Computed values

- SiO₂(101) (α-cristobalite, single SiOH: 4.9 nm⁻²), C atom (in C6H16HfN2; bonded to 3 H and N; one of 2 alike) of the adsorbed product of the step O-Hf(NEtMe)3* + H → O-Hf(NEtMe)2* + HNEtMe (earlier: Hf(NEtMe)4 binds at O-H and loses NEtMe as HNEtMe), coverage 0.61 per nm²: r2SCAN on r2SCAN+rVV10 geometries (remark: the product may have lower forms) ground-state partial charge on C from Bader analysis 0.37 e, C Bader charge (core-hole state, incl. hole charge) -0.75 e, Bader electron gain ΔN of the adsorbate in response to core ionization (overestimates the transferred charge) 0.13